First-principles data

1. O vacancy near the interface of SiO₂ on Si₀.₂₅Ge₀.₇₅(001) at its own lattice constant, 0.1 Å into the Si0.25Ge0.75 from interface 1, total charge 0, reaction: Si-Si + H2 → Si-H + H-Si: r2SCAN + harmonic transition-state theory (remark: one path at one site in one model; may include a change elsewhere in the stack; only H's modes are counted; no tunnelling; not checked against measurements) hydrogen-to-deuterium isotope effect on the backward reaction rate at 125 °C 2.3, hydrogen-to-deuterium isotope effect on the backward reaction rate at 400 °C 1.8
2. bilayer of SnSSe (Se-Sn-S from the bottom) on SnSe₂ in AbC CaB stacking, atomic planes listed from the bottom, A/B/C for anions, layers strained to share one in-plane unit cell: optB86b-vdW (remark: not checked against measurements; sensitive to the choice of valence shells) stacking energy relative to AbC AbC 93.52 meV per unit cell, interlayer spacing d (between the facing atomic planes) 3.744 Å
3. V_Ge near the interface of Si₀.₅Ge₀.₅ grown pseudomorphically on Si(001), 7.7 Å into Si₀.₅Ge₀.₅ from interface 1, 3 Ge/1 Si-bonded site, EF at VBM(Si₀.₅Ge₀.₅), Ge reservoir: HISS (remark: one site in one model; the defect moves or rebonds away from this site; not checked against measurements) ΔHf (q = -2) 4.73 eV
4. amorphous indium gallium zinc oxide with an atomic ratio of In:Ga:Zn = 1:4:1, O atom (bonded to 1 In, 1 Ga and 1 Zn; 2.82 Å from the defect) at an O vacancy holding one H (charge +1; as H on metal; the missing O was bonded to 1 In and 2 Ga; nearest metals Ga at 2.1 Å, In at 2.5 Å, Ga at 2.6 Å, Ga at 3.2 Å and Ga at 3.4 Å): LAK on r2SCAN geometries (remark: such values missed their lab check; a learned potential made the glass) C_Q(¹⁷O) 5.99 MHz
5. solid ScF₃ (space group Pm-3m), etch reaction ScF3(s) + Hdmae(g) → ScF2(dmae)(g) + HF(g) (dmae = 2-dimethylaminoethoxide): rev-vdW-DF2//r2SCAN+rVV10 (remark: only r2SCAN+rVV10 has a lab check's verdict) overall reaction energy per removed atom 2.83 eV
6. HfSiO4 (space group I41/amd), Y on Hf's site next to interstitial H, charge -1, spin 1/2, about C1 symmetry, nucleus: Si with 4 O at 1.62 to 1.65 Å, 1.87 Å from the atom with the most spin: DD-PBE0 on HSE06 geometries (remark: this charge is never the stable one) spin density integrated over the atom's Voronoi cell 0.001 electrons
7. polar orthorhombic (Pca21) ZrO2 with La on 3.12% of the cation sites and V on 3.12% of the cation sites, stress-free, one quasi-random Zr30LaVO64 cell, single domain, axis 1 the long one and 3 along the polarization as counted from fluorite: LDA (remark: not checked against measurements) C44 79 GPa, C55 79 GPa, C66 113 GPa
8. monoclinic HfO₂, complex formed by a Nb dopant on a Hf site and a Sr dopant on a Hf site, q = -2, S = 1/2, approximately C1 symmetry: HSE06 sum of Hf atomic spin populations 0.04 electrons, sum of Nb atomic spin populations 0.76 electrons, sum of O atomic spin populations 0.20 electrons, sum of Sr atomic spin populations 0.00 electrons
9. an N vacancy near the interface of pseudomorphic Al0.25Ga0.75N on GaN(0001), 6.0 Å into the Al0.25Ga0.75N from interface 1, the Ga face, (0001), of GaN against Al0.25Ga0.75N, total charge +1, reaction: the N vacancy + H2 → 2 H on its cations: r²SCAN (remark: one path at one site in one model; the H2 is bound to the site; not checked against measurements) Ea,fwd 0.14 eV, back-reaction barrier, Eb,rev 1.85 eV, energy difference between final and initial states, E_f − Ei -1.71 eV
10. Ru(0001) surface with a monolayer of hydrogen adsorbed at fcc hollow sites, surface Ru atom (bonded to 4 H and 9 Ru; 0.1 Å above the adsorbate-free surface's top heavy atom) beside intact adsorbed SO2, adsorption density 0.99 nm⁻²: RPBE ΔSCF on r2SCAN+rVV10 geometries (remark: a bond of the surface opens) Ru 3d5/2 core-level binding energy (CLBE, Fermi-level reference, aligned to one measured peak) 279.97 eV, ruthenium 3d5/2 core-electron binding energy shift (ΔCEBE) from the same level in the substrate -0.03 eV
11. aqueous cleavage of the Si-Sb bond of SiH2(OH)-SbH2 (a cluster model of antimony-doped silicon) by OH⁻ with N(CH3)4⁺, 3 extra explicit H2O, [preassociated etchant] = 1 M, direct route, no adduct: B3LYP-D4/C-PCM (remark: this method missed its lab check) Gibbs free energy increase at 25 °C between the two points that define the ωB97M-V barrier 68.3 kJ mol⁻¹
12. unbroken Al-O bond near the interface between amorphous Al₂O₃ and β-Ga₂O₃(2̄01), 1.1 Å into the amorphous Al2O3 from interface 2, total charge 0, reaction: Al-O + H2 → Al-H + H-O: HISS (remark: one path at one site in one model; not checked against measurements) Ea,fwd 1.19 eV, back-reaction barrier, Eb,rev 0.09 eV, energy difference between final and initial states, E_f − Ei 1.10 eV
13. TS of the protolysis AlH(CH₃)₂(g) + HN(CH₃)₂(g) → Al(N(CH₃)₂)(CH₃)₂(g) + H₂(g), reaction path with spin multiplicity 1: ωB97X-D3(BJ) forming H–H bond length 0.99 Å, Mayer bond order of the forming H-H bond 0.50
14. perovskite BaTiO3 with 1 Sc for Ti and 1 interstitial H in 8 formula units, lowest arrangement found, stress-free, space group P1: r2SCAN+rVV10 (remark: not checked against measurements) effective number of neighbours coordinating titanium 5, maximum titanium offset with respect to its site in the ideal structure 0.24 Å, average bond length at the Sc sites 2.121 Å, shortest Sc–ligand distance 2.097 Å, effective number of neighbours coordinating scandium 6, maximum scandium offset with respect to its site in the ideal structure 0.07 Å
15. amorphous Ga-Zn oxide (Ga:Zn = 2:1), O atom (bonded to 3 Ga; 3.00 Å from the defect) at interstitial H (charge +1; as a hydroxyl; nearest metals Ga at 2.4 Å, Zn at 2.5 Å, Zn at 2.6 Å, Ga at 2.7 Å and Ga at 3.0 Å): HSE06 on r2SCAN geometries (remark: such values missed their lab check; a learned potential made the glass; includes a lasting rearrangement of the glass) C_Q(¹⁷O) 4.14 MHz
16. WSi₂N₄ homobilayer, layers parallel, sliding from AbBcBbA BcCaCcB into AbBcBbA CaAbAaC stacking, biaxial strain ε = -4%, site order: bottom to top, uppercase = anion: LDA (remark: the same calculation in r2SCAN+rVV10 missed its lab check) width of a shear stacking boundary according to the Frenkel-Kontorova model 9.74 nm
17. hydroxylated hexagonal La2O3(0001), with 10.0 OH per nm², surface O atom (bonded to 5 La; 3.4 Å below the adsorbate-free surface's top heavy atom) beside the adsorbed product of the step O-H* + O-AlMe2* → (O)2AlMe* + CH4 (earlier: AlMe3 monomer binds at O-H and loses Me as CH4), coverage 0.83 per nm²: r2SCAN ΔSCF on r2SCAN+rVV10 geometries (remark: its lab check passed, but had no case like this; one of several forms of this termination; the surface is metastable, as it has a lower form; the substrate's O line converged slowly; the product may have lower forms) O 1s initial-state shift vs. the substrate line -0.29 eV
18. Hf in place of one Al atom in the top plane of the Al-terminated NiAl(100) surface: r2SCAN+rVV10 on rescaled rev-vdW-DF2 geometries (remark: the same calculation in rev-vdW-DF2 missed its lab check on pure metals) segregation energy E_seg with respect to the same type of site at a depth of 5.7 Å (negative if this site is favoured) -0.83 eV
19. rutile TiO2 with 1 Pb for Ti and 2 interstitial H in 16 formula units, lowest arrangement found, stress-free, space group P1, the ideal rutile cell's axes a ≤ b: GGA-PBEsol (remark: not checked against measurements; the rutile cell can't hold a distortion that may lower it) a 4.591 Å, length of lattice vector b 4.730 Å, c-axis length 3.000 Å, V per formula unit 32.55 Å3, maximum deviation from 90° of the angles between lattice vectors 1.8 degrees
20. Mn_5 supported on CH₃-passivated Si(111), every top-layer Si atom capped by a single CH₃, energetically preferred 3D or upright adsorption geometry: r2SCAN+rVV10 (remark: may include a change of the surface itself; its magnetic state differs between methods) minimum intra-cluster Mn-Mn bond length 2.57 Å, minimum distance to surface H atoms 2.26 Å, cluster charge by Bader (QTAIM) partitioning 0.06 e, μ_spin(cluster), Hirshfeld 22.9 Bohr magnetons, E_adh, frozen free-cluster reference (positive = bound) 0.55 eV
21. Ti₃SiC₂ (space group #194), Ga diffusing by the vacancy mechanism, substitutional on the Si site, paired with V_Si: RPBE on r2SCAN geometries (remark: the same calculation in r2SCAN missed its lab check) activation energy of diffusion at a fixed vacancy concentration 0.87 eV
22. monoclinic ZrO₂ (space group #14), Pt dopant on a Zr site, μ_tot(q = +2) = 2 μB, μ_tot(q = +1) = 1 μB: r²SCAN (remark: the same atoms are lower as another defect; one charge would lose its carrier to a band; such energies were too low in their lab check) photon energy of vertical emission on electron capture at charge +2, if radiative 3.74 eV
23. wurtzite AlN (space group P63mc), S on N's site, net spin 0 μB at charge +1 and 1 μB at charge 0: DD-r2SCAN (remark: such values missed their lab check) E_opt (vertical), electron photoionization to the conduction band from charge 0 2.36 eV, vertical optical emission energy, defect to valence band, charge 0 before capture 4.29 eV
24. amorphous indium gallium zinc oxide with an atomic ratio of In:Ga:Zn = 3:2:1, Zn atom (bonded to 4 O; 2.44 Å from the defect) at interstitial H (charge +1; as a hydroxyl; nearest metals Ga at 2.4 Å, Zn at 2.4 Å, Zn at 2.6 Å, In at 2.6 Å and In at 2.7 Å): r²SCAN (remark: such values missed their lab check; a learned potential made the glass; the sign means little, as η is near 1) C_Q(⁶⁷Zn) -25.5 MHz, quadrupolar asymmetry parameter ηQ 0.94
25. amorphous indium gallium zinc oxide with an atomic ratio of In:Ga:Zn = 3:1:1, Ga atom (neighbours O at 1.83, 1.88 and 1.88 Å; H at 1.63 Å; nearest metal Ga at 3.14 Å; 1.63 Å from the defect) at an O vacancy holding two H (charge 0; as two H on metals; the missing O was bonded to 2 In and 1 Ga; nearest metals In at 1.8 Å, Ga at 2.0 Å, In at 2.9 Å, Zn at 3.1 Å and In at 3.3 Å): HSE06 on r2SCAN geometries (remark: such values missed their lab check; a learned potential made the glass; includes a lasting rearrangement of the glass) gallium-71 quadrupolar coupling C_Q 8.8 MHz, quadrupolar asymmetry parameter ηQ 0.81
26. anatase TiO₂:Zn,W (1 Zn and 1 W at Ti sites, 16-formula-unit cell), lowest-energy configuration found, zero stress, Pmm2, a ≤ b along the ideal anatase axes, single domain, 0 K, clamped (constant strain): GGA-PBEsol (remark: the same calculation in r2SCAN+rVV10 missed its lab check) large-signal permittivity along a over ±1 MV/cm 72.5, field-induced polarization along a at 1 MV/cm 6.33 μC cm⁻², dielectric energy density under a field of 1 MV/cm applied along a 2.94 J/cm³
27. reaction SiH₂Cl₂* → SiH₂Cl* + Cl* on Ni-terminated δ-Ni₂Si(100) (axes b < a < c) precovered with 2.9 CH₂CHCH₂ per nm², lateral cell area: 1.05 nm²: rev-vdW-DF2 (remark: the layer rearranges into a higher form than its reference, and a lower one may exist) length of the breaking Cl-Si bond in the transition state 3.08 Å, imaginary frequency of the transition state (magnitude, rigid slab) 116 cm⁻¹, Q_ads^TS (Bader, net) -0.35 e, ΔZPE‡ (forward) -0.03 eV
28. WC (space group #187), WC-type phase, hydrostatically compressed to 8 GPa, then stretched along [21̄1̄0], other stresses kept at their preload values, stress and strain measured from the preloaded state: r²SCAN volumetric strain at a tensile strain of 30% 8.3 %
29. shorted MIM capacitor with a wurtzite Al₀.₆₇Sc₀.₃₃N(0001) dielectric and Mo(110) electrodes, 8 cation planes thick, ordered alloy with zigzag chains of the rarer cation, bcc Mo strained to fit the film, abrupt single-domain model, with Al in place of all the outermost cations at its top interface, polarized away from the top interface, planes counted from the interface that the polarization points away from: r2SCAN+rVV10 (remark: not checked against measurements) Bader charge averaged over the cations in cation plane 1 2.37 e, Bader charge averaged over the cations in cation plane 2 2.23 e, Bader charge averaged over the cations in cation plane 3 2.22 e, Bader charge averaged over the cations in cation plane 4 2.22 e, Bader charge averaged over the cations in cation plane 5 2.22 e, Bader charge averaged over the cations in cation plane 6 2.22 e
30. a-In₂O₃, O atom (bonded to 4 In; to 3 In without the defect; 3.64 Å from the defect) at an O vacancy with one H 2.6 Å away (charge -1; as H on metal; the missing O was bonded to 4 In; the metals nearest to the vacant site are In at 1.8 Å, In at 2.1 Å, In at 2.3 Å, In at 3.0 Å and In at 3.9 Å): LAK on r2SCAN geometries (remark: such values missed their lab check; a learned potential made the glass; it may ionize in a larger cell; metals trap two of the electrons, and in HSE06 such forms are almost never as stable as charge +1) C_Q(¹⁷O) -2.80 MHz
31. amorphous InGaZnO₄ with an amorphous Al₂O₃ overlayer, added N atom (bonded to 1 O at 1.48 Å, 1 Ga at 1.85 Å, 1 Al at 1.89 Å and 1 In at 2.24 Å; 0.4 Å into the amorphous InGaZnO4 from the interface) at an O vacancy with 2 N in place of 2 O beside it (charge +2; 0.8 Å into the amorphous InGaZnO4 from the interface) in a stack: r2SCAN ΔSCF on HSE06 geometries (remark: atoms' shifts narrowly missed their lab check; one small model of the interface; includes a wider rearrangement of the stack) XPS binding energy of N 1s from the valence-band edge of amorphous InGaZnO₄, with single-line calibration to experiment 396.81 eV
32. amorphous indium gallium zinc oxide with an atomic ratio of In:Ga:Zn = 2:3:1, In atom (bonded to 5 O; 3.42 Å from the defect) at an O vacancy holding two H (charge +2; as one H on metal and a hydroxyl; the missing O was bonded to 1 In and 2 Ga; nearest metals Ga at 1.9 Å, In at 2.1 Å, Ga at 2.5 Å, In at 3.1 Å and Ga at 3.5 Å): HSE06 on r2SCAN geometries (remark: such values missed their lab check, which had only other elements; a learned potential made the glass) QCC C_Q for In-115 183 MHz